First-principles data

- amorphous gallium zinc oxide with an atomic Ga:Zn ratio of 5:1, 60 Ga atoms, pristine, quenched model 8: r2SCAN with semicore states (remark: such values missed their lab check; a learned potential made the glass) mean absolute C_Q(⁷¹Ga) (all sites) 16.6 MHz, magnitude of the ⁷¹Ga quadrupole coupling constant C_Q averaged over the 33 atoms with 4 O nearest neighbors 16.6 MHz, magnitude of the ⁷¹Ga quadrupole coupling constant C_Q averaged over the 25 atoms with 5 O nearest neighbors 16.4 MHz